Nd3SbSe3 [R3c, #161] | r²SCAN | formation enthalpy -1.95 eV/atom